We ran mBEEF on Zr2Se [P-3m1] and found that its calculated electronic band gap is 0.00 eV.
When MgZnGaAl2 [I4mm] is calculated with DFT-r2SCAN, the ρλ along the c-axis is 28.42 10⁻¹⁶ Ω m².
When KNa2Au3P2 [R-3m] (+1.5% shear strain between [1-100] and [0001]) is calculated with DSH, the calculated minimum direct band gap is 1.495 eV.
We ran DFT-PBEsol on Mg3ZnO4 [Cmmm] (+1.2% biaxial strain in the (001) plane) and found that its average volume per atom is 9.6 Å³ per atom.
We ran DFT-HSE06 on TaNbCo4Al6 [I4/mmm] and found that its average DOS within approximately ±0.4 eV of the Fermi level is 0.312 states/eV per atom.
When Ti3NbPd2 [P4/mmm] is calculated with PET-OMat-S (machine-learned potential), the second-order elastic constant C44 is 52.92 GPa and the VRH Poisson's ratio is 0.381.
When MgCd3S2Se2 [R3m] is calculated with AM05 (remark: doubtful: it includes the strain energy of another functional's geometry), the E_form is -0.65 eV atom⁻¹.
We ran DFT-r2SCAN on In3NAsSb [P3m1] (remark: doubtful) and found that its c-axis Drude plasma frequency is 1.047 eV and its ρλ along the c-axis is 220.5 10⁻¹⁶ Ω m².
When Lu2O2Te [P-3m1] (+1% biaxial strain in the (10-10) plane) is calculated with DFT-PBEsol, the average volume per atom is 17.6 Å³ per atom.
When CaLi2In [Fm-3m] is calculated with DFT-r2SCAN, the bulk resistivity at room temperature is 32.7 μΩ cm.
When Mo2Co5NiAl4 [I4/mmm] is calculated with DFT-r2SCAN, the average volume per atom is 11.8 Å³ per atom.
When ScAl4Sb5 [I-4] is calculated with DFT-PBEsol, the bulk elastic modulus is 51 GPa.
When IrSbP [P21/c] (+1.5% biaxial strain in the (001) plane) is calculated with DFT-PBEsol (remark: doubtful), the one-third of the trace of the high-frequency dielectric tensor is 20.20 and the n_∞ (orientational average) is 4.494.
When InAu2AsTe4 [P1] is calculated with DFT-r2SCAN, the G_Hill is 7.93 GPa, the Hill-averaged Young's modulus is 20.73 GPa, the VRH Poisson's ratio is 0.307, the v_L (polycrystal) is 2.037 km/s and the polycrystalline transverse sound velocity is 1.076 km/s.
When Zr3CuPd2Al3 [P-62m] is calculated with DFT-HSE06, the calculated electronic band gap is 0.00 eV.
We ran DFT-PBEsol on SbAl3As4 [P3m1] and found that its average DOS within approximately ±0.2 eV of the Fermi level is 0.235 states/eV per atom.